DFT results

At the r2SCAN+rVV10 with HSE06 band edges level, I-42d CdSnAs2(110) on Fm-3m Cs2TeCl6(110) shows a valence band discontinuity ΔEv (positive if higher in the film) of 2.26 eV and a conduction band discontinuity ΔEc (positive if higher in the film) of -0.736 eV.
At the r2SCAN+rVV10 level, a film of Pnma ThSe2(001) on R-3c ZnCO3(10-14) shows a work of interfacial separation of 0.877 J m⁻², a shortest interfacial contact distance of 2.44 Å and an interface dipole potential of -0.139 eV.